DFT results

Task: estimate the SevenNet-l3i5 (machine-learned potential) result for LaCuSnS3 (P21/m) (remark: doubtful: it relaxed to a cell whose proportions differ from the given one's by over 8%).
Answer: G_H 14.04 GPa, polycrystalline Young's modulus (Hill) 37.07 GPa, Poisson's ratio ν_H in the Hill approximation 0.320, v_L (polycrystal) 3.350 km/s, polycrystalline transverse sound velocity 1.725 km/s and Debye temperature from elastic constants 198.1 K

Task: estimate the LDA result for ZnSbS3 (C2/m).
Answer: enthalpy of formation -0.27 eV/atom

Task: estimate the GFN1-xTB (tight binding) result for GeSiC (Imm2) (-3% uniaxial strain along [100]).
Answer: theoretical bandgap 0.00 eV

Task: estimate the M06 result for Cd2MgTe3 (P3m1).
Answer: theoretical minimum direct band gap 2.266 eV

Q: What does rVV10 give for Y3H3I2ClBr3 (Cm)?
A: The harmonic mean of the directional hole effective masses is 1.890 m_0, the G_H is 16.32 GPa, the polycrystalline Young's modulus (Hill) is 41.16 GPa and the Poisson's ratio ν_H in the Hill approximation is 0.261.

Task: estimate the r2SCAN+D3(BJ) result for SiSSe (C2/m) (-3% biaxial strain in the (001) plane).
Answer: atomic volume 24.8 Å³ per atom

Q: What does r2SCAN+SOC give for tetrapalladium sulfide (P-421c) (+3.6% uniaxial strain along [100], other dimensions held)?
A: The DOS near E_F (about ±0.2 eV) is 0.544 states/eV per atom, the strain energy is 12.27 meV atom⁻¹ and the uniaxial normal stress (compression negative) is 6.967 GPa.

Q: What does rVV10 give for mercuric chloride (P3m1) (remark: without LO-TO splitting)?
A: The top zone-centre optical mode is 209 cm⁻¹.

Q: What does GGA-PBEsol give for BiInK2Br6 (R3)?
A: The atomic volume is 37.7 Å³ per atom.

Task: estimate the HISS result for LaSeO3Cl (P21/m).
Answer: lowest ω_opt(Γ) (< 0 if imaginary) 38.63 cm⁻¹

Task: estimate the optB88-vdW result for Ir2VMo (P4/mmm).
Answer: DOS near E_F (about ±0.2 eV) 0.934 states/eV per atom and average Fermi velocity 4.439 10⁵ m/s

Q: What does WC give for OsNb11 (Immm) (at 12 GPa)?
A: The theoretical bandgap is 0.00 eV.